We ran PBEsol on the (100) surface of CdBe4Se5 (space group I-4m2) (7.4 Å film) and found that its electron affinity is 3.62 eV.
When the (112̄0) surface of ordered Ga₀.₅Al₀.₅As₀.₅Sb₀.₅ (space group P3m1, trigonal) (film thickness 8.4 Å) is calculated with LDA, the electron affinity is 4.16 eV.
We ran HSEsol on a sheet of BiSbSeTe2 (space group R3m) (1 layer) (remark: doubtful) and found that its electron affinity is 4.71 eV.
We ran HSE06@PBE on the (112̄0) surface of BaSrNF (space group R3m, rhombohedral) (film thickness 7.7 Å) and found that its electron affinity is 1.33 eV.
When an isolated sheet of Zn₃Pb₂SiCl₁₈ is calculated with PBEsol, the electron affinity is 6.13 eV.
When the (11-20) surface of Ba2PCl (space group R-3m) (6.9 Å film) is calculated with PBEsol, the electron affinity is 2.38 eV.
We ran PBE0@PBE on the (11-20) surface of NaBiF4 (space group R-3m) (6.2 Å film) and found that its electron affinity is 2.03 eV.
We ran RPBE on the (110) surface of c-BN (film thickness 14.0 Å) and found that its electron affinity is 4.02 eV. In experiments on BN (cubic, F-43m), the electron affinity is -0.3 eV.
When the (110) surface of zinc-blende GaN (space group F-43m) (6.4 Å film) is calculated with r2SCAN, the electron affinity is 4.16 eV. When GaN (P63mc) is measured, the electron affinity is 4.1 eV.
When the (112̄0) surface of wurtzite MgTe (film thickness 9.2 Å) is calculated with r2SCAN+D4, the electron affinity is 2.85 eV.
We ran MS2 on the (001) surface of diamond-cubic Ge (space group Fd3̄m, cubic) (H-terminated 8.5 Å slab) and found that its electron affinity is 3.43 eV.
When the (010) surface of Cd₂HgSeTe₂ (space group Imm2, orthorhombic) (film thickness 9.2 Å) is calculated with PBE, the electron affinity is 4.29 eV.
We ran PBE on the (100) surface of ordered GaAs₀.₈Sb₀.₂ (space group Imm2, orthorhombic) (film thickness 8.2 Å) and found that its electron affinity is 3.76 eV.
We ran r2SCAN on the (010) surface of AlNbO₄ (space group Pbcn, orthorhombic) (film thickness 11.3 Å) and found that its electron affinity is 3.92 eV.
We ran PBEsol+D3 on an isolated sheet of ordered In₀.₅Ga₀.₅Se (space group P3m1, trigonal) (4 layers thick) and found that its electron affinity is 4.85 eV.
We ran PBEsol on the (112̄0) surface of LuCuS₂ (space group P3m1, trigonal) (film thickness 5.7 Å) and found that its electron affinity is 3.46 eV.
We ran HSE03 on the (101̄0) surface of hexagonal CdTe (space group P6₃mc, hexagonal) (film thickness 4.0 Å) and found that its electron affinity is 3.27 eV. When CdTe (zinc blende, F-43m) is measured, the electron affinity is 4.3 eV.
When the (11-20) surface of Zn3SeTe2 (space group P3m1) (6.3 Å film) is calculated with HSE06@PBE, the electron affinity is 3.47 eV.
When the (100) surface of SnSi₂ (space group C2/m, monoclinic) (H-terminated 6.2 Å slab) is calculated with HSE06, the electron affinity is 3.45 eV.
We ran PBEsol+D3(BJ) on an isolated sheet of ordered GaTe₀.₅Se₀.₅ (space group R3m, rhombohedral) (2 layers thick) (remark: doubtful) and found that its electron affinity is 4.00 eV.
When the (100) surface of Sn2SSe (space group Pmn21) (8.2 Å film) is calculated with PBE, the electron affinity is 4.11 eV.
When the (010) surface of TlGaAlP₃ (space group Imm2, orthorhombic) (film thickness 8.0 Å) is calculated with vdW-DF-cx, the electron affinity is 4.17 eV.
When an isolated sheet of ZrSSe (space group P3m1, trigonal) (2 layers thick) is calculated with LDA (remark: doubtful), the electron affinity is 5.57 eV.
We ran PBE+D3 on an isolated sheet of ordered Sb₂Se₂.₅S₀.₅ and found that its electron affinity is 4.70 eV.
When the (112̄0) surface of Li₃Sb (space group P6₃/mmc, hexagonal) (film thickness 9.1 Å) is calculated with PBE, the electron affinity is 3.09 eV. Experimentally, Li3Sb (hexagonal, P63/mmc) has an electron affinity of 2.9 eV (n-type photocathode).
When the (010) surface of ordered Ge₀.₅SiSn₀.₅C (space group Cm, monoclinic) (film thickness 6.9 Å) is calculated with r2SCAN, the electron affinity is 4.56 eV.
We ran PBEsol on the (0001) surface of ScInO3 (space group R-3) (14.3 Å film) and found that its electron affinity is 3.36 eV.
We ran LDA on a sheet of V2MoO8 (space group Cm) (1 layer) (remark: doubtful) and found that its electron affinity is 7.32 eV.
When the (010) surface of LiSbSe₂ (space group Cm, monoclinic) (film thickness 11.4 Å) is calculated with PBEsol, the electron affinity is 4.41 eV.
We ran r2SCAN on the (112̄0) surface of SrBi₂O₆ (space group P3̄1m, trigonal) (film thickness 5.6 Å) and found that its electron affinity is 6.02 eV.
When the (010) surface of ordered Ga₀.₂₅Al₀.₇₅N (space group Cm, monoclinic) (film thickness 4.7 Å) is calculated with PBE, the electron affinity is 3.65 eV.
We ran WC on the (110) surface of Li3Cl2I (space group I4/mmm) (13.7 Å film) and found that its electron affinity is 1.48 eV.